Simulation summary

Calculations on the appearance of Br⁺ from gaseous RuOBr₄ under electron impact (co-products: RuOBr₃ + 2 e⁻) with CCSD(T)//ωB97X-D3(BJ) (remark: not checked against measurements; some of this molecule's thresholds have a large triples correction) yield a 0 K thermochemical limit for the reaction of 12.89 eV.
Calculations on the aqueous cleavage of the Si-Si bond of SiH(OH)-SiH2 in the ring SiH(OH)(SiH2)4 (a cluster model of amorphous silicon) by HF (3 further explicit waters, etchant at 1 mol/L, associative path) with PBE0-D3(BJ)/SMD//B3LYP-D4 (remark: this method missed its lab check) yield a G_rel of the reactant complex (RC) at 25 °C, with the infinitely separated reactants set to zero of 13.9 kJ mol⁻¹, a ΔG‡(TS1) relative to separated reactants (Si–F formation + 2 H transfers, 25 °C) of 52.6 kJ mol⁻¹, a ΔG for forming the first intermediate, an adduct, from the separate reactants at 25 °C of 49.2 kJ mol⁻¹, a Gibbs energy change from the separated reactants to transition state 2 (Si–Si bond scission) at 25 °C of 73.2 kJ mol⁻¹, a ΔG of the second intermediate vs. separated reactants (bond broken, new group bound to the center, 25 °C) of 55.5 kJ mol⁻¹ and a product-complex free energy at 25 °C, referenced to the free reactants of -77.0 kJ mol⁻¹.
With r2SCAN with semicore states, we obtain for an O atom (bonded to 1 In and 3 Zn at 1.97 to 2.14 Å) in non-crystalline In-Zn oxide of metal composition In:Zn = 1:3 (pristine structure from quench run 3) (remark: such values missed their lab check; a learned potential made the glass) a C_Q (e²qQ/h) of ¹⁷O of -2.19 MHz.
With BEEF-vdW on rescaled rev-vdW-DF2 geometries, we obtain for inward diffusion of N at the Si-terminated MnP-type RhSi(011) surface (axes b < a < c, 1.3 N atoms/nm², from its most stable site on the surface to that up to 2.15 Å deep) (remark: not checked against measurements) an overall activation barrier E_a (not ZPE-corrected) of 1.59 eV.
Calculations on the reaction O-H* + HfCp(NMe2)3 → O-Hf(C5H5)(NMe2)2* + HNMe2 (HfCp(NMe2)3 = (cyclopentadienyl)tris(dimethylamido)hafnium) at a full inhibitor layer of 2,2,6,6-tetramethyl-3,5-heptanedione (enol) (bound by Hthd + OH* → C11H19O2* + H2O; 1.4 per nm²) on amorphous SiO₂ surface with an OH density of 4.1 nm⁻² (slab cell with a surface area of 1.45 nm²) with r2SCAN+rVV10 (remark: one patch of a glass that a learned potential made; the reference layer relaxed to a lower form; the slab has a lower form) yield a reacting H–N bond distance at the saddle point of 1.05 Å, a reacting Hf–O bond distance at the saddle point of 3.00 Å, a reacting O–H bond distance at the saddle point of 1.68 Å and a reacting Hf–N bond distance at the saddle point of 2.26 Å.
Calculations on wurtzite AlN containing 4.17 at.% gadolinium relative to total cations (single-domain, fully relaxed Al₄₆Gd₂N₄₈ supercell, one special quasi-random structure) with DFT (r2SCAN) (remark: not checked against measurements) yield a stiffness coefficient C11 of 379 GPa, a stiffness coefficient C12 of 136 GPa, a stiffness coefficient C13 of 109 GPa, a stiffness coefficient C33 of 358 GPa and a stiffness coefficient C44 of 113 GPa.
Calculations on a Ga atom (bonded to 5 O; to 4 O without the defect; 2.54 Å from the defect) at interstitial H (charge -1; as a hydroxyl; nearest metals Ga at 2.5 Å, In at 2.6 Å, In at 2.9 Å, Ga at 2.9 Å and In at 3.0 Å) in InGaZnO₄ in a low-density amorphous state at 5.24 g/cm³ with DFT (r2SCAN) (remark: not checked against measurements; a learned potential made the glass; metals trap two of the electrons, and in HSE06 such forms are almost never as stable as charge +1; includes a lasting rearrangement of the glass; without the cell's charged background, about 0.2 eV higher per unit of positive charge; with the core hole its sign may differ) yield an initial-state Ga 1s core-level binding energy shift relative to the Ga average in the defect-free film of 0.15 eV and an initial-state Ga 1s core-level shift (CLS) from the same atom's binding energy in the pristine structure of -0.28 eV.
Calculations on a substitutional Os impurity at the Hf site in baddeleyite-type HfO₂ (most favourable atomic arrangement for each defect charge) with DFT (r2SCAN) (remark: the supercell may bias an open shell's anisotropy; not checked against measurements) yield a lowest eigenvalue of the elastic dipole tensor in charge state 0 (positive for lattice expansion) of -8.3 eV, a median of the three elastic dipole tensor eigenvalues for the defect with charge 0 (positive when the crystal tends to expand) of -0.3 eV and a highest principal component of the elastic dipole tensor, P_max (charge state 0, positive for expansion of the host) of 2.9 eV.
With DFT (PBEsol), we obtain for (Mg, Si)-codoped w-AlN with Mg on 8.33% and Si on 8.33% of cation sites ((0001) layer biaxially strained by 0%, one Al₄₀Mg₄Si₄N₄₈ quasirandom cell, no configurational averaging) (remark: the same calculation in r2SCAN+rVV10 missed its lab check) an electromechanical coupling coefficient k_t² of 7.7 %.
With rev-vdW-DF2, we obtain for SiI3 adsorbed on Ni-terminated δ-Ni2Si(100) (axes b < a < c) (remark: some starts fell apart, so it may be short-lived) a d(I_ads–Ni_surf), shortest of 2.55 Å, a d(Si_ads–Ni_surf), shortest of 2.21 Å and a longest I–Si bond in the adsorbed species of 2.76 Å.
Calculations on CH₃C(CH₂)CH₃* dissociation to CH₃C(CH₂)CH₂* + H* at the (110) surface of tungsten with rev-vdW-DF2 (remark: this method missed its lab check) yield an activation barrier relative to the adsorbed reactant of 0.51 eV and an energy of the activated complex relative to the reactant in the gas phase of -1.19 eV.
With transition-state theory on optB88-vdW//r2SCAN+rVV10, we obtain for dicarbonyl(methylcyclopentadienyl)(nitrosyl)molybdenum adsorbed on a full inhibitor layer of acetylacetone (enol) (bound by Hacac → C5H7O2* + ½ H2; 3.4 per nm²) on TiN(100) (clean surface) (slab cell with a surface area of 1.78 nm²) (remark: not checked against measurements; its electronic state is in doubt; with estimated vibrations) a log10 k_des (k_des in s⁻¹) for desorption of the intact molecule at 150 °C of 11.2 and a log10 k_des (k_des in s⁻¹) for desorption of the intact molecule at 250 °C of 12.5.
With HISS, we obtain for N on O's site in amorphous In-Zn oxide (In:Zn = 1:5) (at an O site originally bonded to Zn at 2.00 Å, Zn at 2.11 Å, In at 2.15 Å, In at 2.21 Å) (remark: a learned potential made the glass; not checked against measurements, and a related check on crystals missed; a single hole may be bound too weakly; one site in one model) a U_eff of 0.08 eV.
Calculations on gaseous GeH(NMe2)⁻ (doublet, anion of: (dimethylamido)hydridogermanium) with ωB97X-D3(BJ) yield a distance between the central Ge atom and a coordinating H atom of 1.616 Å, a Ge-N internuclear distance of 1.934 Å and a θ_H-Ge-N of 93 degrees.
Calculations on HfI₃ (P6₃/mcm, No. 193) with optB88-vdW//rev-vdW-DF2 (remark: not checked against measurements; has imaginary modes) yield a Gibbs formation energy at 200 °C under 1 bar I2, from solid Hf, harmonic phonons of -0.934 eV per atom, a Gibbs formation energy at 300 °C under 1 bar I2, from solid Hf, harmonic phonons of -0.876 eV per atom and a Gibbs formation energy at 400 °C under 1 bar I2, from solid Hf, harmonic phonons of -0.819 eV per atom.
Calculations on the formation of HF* and Pt* from PtF* and H* on the Si-terminated (011) surface of PtSi (lattice constants b < a < c) with r2SCAN+rVV10//rev-vdW-DF2 (remark: this method puts whole depositions too far uphill) yield a ΔE_r (each adsorbed species calculated separately) of 0.85 eV.